| Crystal | Symmetry | Theory | Calculated band gap Eg [eV] |
|---|---|---|---|
| monoclinic Ga₁₅FeSi₈Te₈ | C2 | r2SCAN+rVV10 | 0.3 |